DFT results

Within GGA-PBEsol, Hf₃ZrO₂S₂ (P3m1, #156) is found to have a DOS within ~0.2 eV of E_F of 0.350 states/eV per atom, a polycrystalline shear modulus in the Voigt-Reuss-Hill approximation of 92.11 GPa, a VRH-averaged elastic modulus E of 237.4 GPa, an elastic stiffness c11 of 287.4 GPa, an elastic stiffness c12 of 125.3 GPa and an elastic stiffness c13 of 145.1 GPa.

CdNiSnSe₄ (I-4, #82) was studied in MACE-MPA-0 (machine-learned potential) (remark: not the ground state; without LO-TO splitting), where its ω_max(Γ) equals 214 cm-1.

Within MS2, MgCu₂In (Fm-3m, #225) is found to have a cell volume per atom of 15.4 Å^3/atom.

Cu₃SbSe₄ (P-43m, #215) was studied in GGA-PBEsol, where its lowest zone-centre optic mode frequency (negative when imaginary) equals 48.56 cm-1.

rhombohedral C3S (-3.6% equibiaxial strain in (10-10), other strain components zero) was studied in LDA, where its calculated band gap equals 3.38 eV.

Sr₂STe (R-3m, #166) was studied in PBEsol+D3(BJ), where its cell volume per atom equals 30.1 Å^3/atom.

Within r²SCAN, TlCl (Cmcm) (remark: doubtful: it includes the strain energy of another functional's geometry) is found to have a ΔH_f of -1.16 eV/atom. Measurements on TlCl (Pm-3m) find a formation enthalpy of -48.6 kcal/mol (298 K).

KCdF₂Br (P4/mmm, #123) was studied in GGA-PBEsol, where its effective mass of electrons equals 0.34 m0.